Simulation summary

With r2SCAN meta-GGA, we obtain for Y2Pd15Ag2 [R-3m] a unscreened plasma energy of free electrons of 3.67 eV, a lowest plasmon of 8.21 eV, a plasmonic quality −ε1/ε2 at 633 nm of 0.37, a sunlight absorbed by an opaque piece of 35 %, a daylight through a 10 nm film of 27 % and a width of hyperbolic range of 0.00 eV.

Calculations on MoCoNi3 [Cm] with r2SCAN meta-GGA yield a mean Bader charge (Mo) of 0.72 e, a mean Bader charge (Co) of 0.00 e and a mean Bader charge (Ni) of -0.24 e.

Calculations on TlAgFe2I8 [C2/m] with r2SCAN+U+rVV10 yield a mean Bader charge (Tl) of 0.64 e, a mean Bader charge (Ag) of 0.42 e, a mean Bader charge (Fe) of 1.13 e and a mean Bader charge (I) of -0.42 e.

Calculations on RuRhPt [Pmmn] with r2SCAN meta-GGA yield a field gradient Vzz (Ru) of 1.58 ×10²¹ V/m², a field gradient's asymmetry (Ru) of 0.69, a quadrupole coupling size (Ru) of 17.6 MHz, a highest NQR line (Ru) of 4.90 MHz, a field gradient Vzz (Rh) of -0.55 ×10²¹ V/m² and a field gradient's asymmetry (Rh) of 0.47.

With r2SCAN meta-GGA, we obtain for Pb2HgO2(SO4) [C2] an electron density of states mass of 0.99 m_e, an effective density of conduction states at 300 K of 2.5e+19 per cm³, a distance to the next conduction band of 1.23 eV, a hole mass of 1.6 m_e, a hole density of states mass of 3.5 m_e and an effective density of valence states at 300 K of 1.6e+20 per cm³.

Calculations on ordered W0.5Mo0.5Te2 [P-6m2] with r2SCAN+rVV10 yield a nearest neighbours (Mo–Te) of 2.72 Å and a nearest neighbours (W–Te) of 2.72 Å.

Calculations on ordered Ba0.25Sr0.75 [Pmmm] with r2SCAN meta-GGA yield a field gradient Vzz (Ba) of 2.09 ×10²¹ V/m², a field gradient's asymmetry (Ba) of 0.03, a quadrupole coupling size (Ba) of 11.9 MHz and a highest NQR line (Ba) of 5.95 MHz.

With r2SCAN meta-GGA, we obtain for AgMgRhF6 [P-31c] a field gradient Vzz (Rh) of -2.17 ×10²¹ V/m², a field gradient's asymmetry (Rh) of 0.00, a field gradient Vzz (F) of 13.3 ×10²¹ V/m² and a field gradient's asymmetry (F) of 0.52.

With r2SCAN meta-GGA, we obtain for NiPd4AlAs [P4/mmm] an electrons per atom (filled shells, As 4s) of 1.6, a band centre from the Fermi level (filled shells, As 4s) of -12.27 eV, an electrons per atom (filled shells, As 4p) of 3.5 and a band centre from the Fermi level (filled shells, As 4p) of -4.71 eV.

With r2SCAN+rVV10, we obtain for PbSc2Se4 [Pnma] a mean Bader charge (Pb) of 1.04 e, a mean Bader charge (Sc) of 1.81 e and a mean Bader charge (Se) of -1.16 e.

With r2SCAN meta-GGA, we obtain for Co25Al4 [I-43m] a site moments (Al) of -0.06 μB.

With r2SCAN meta-GGA, we obtain for KAsO2 [Pbcm] an elastic constant (C11) of 29.2 GPa, an elastic constant (C12) of 10.6 GPa, an elastic constant (C13) of 2.7 GPa, an elastic constant (C22) of 55.2 GPa, an elastic constant (C23) of 20.7 GPa and an elastic constant (C33) of 111 GPa.